DFT results

Formula & Space group & Case & Functional & Bader charge of Hf (one atom 4.0 Å from the defect's centre) [e] & Bader charge of Hf (one atom 4.4 Å from the defect's centre) [e] & Bader charge of Hf (one atom 5.1 Å from the defect's centre) [e] \\
\hline
monoclinic HfO2 & P21/c & Mg on Hf's site next to Ti on Hf's site, charge 0 & r2SCAN & 2.65 & 2.65 & 2.66 \\